Calculations on a substrate-free HfO2 film 6 cation layers thick, cut parallel to the (110) plane of the tetragonal P42/nmc crystal (planes indexed using lattice constants 3.6, 3.6, 5.2 Å, after adsorption of 2 HCl on each face of the 26 Å² cell) with r2SCAN+rVV10 (remark: not checked against measurements) yield an energy of the crystal that it was cut from relative to the bulk monoclinic (P21/c) phase of 127.8 meV per cation.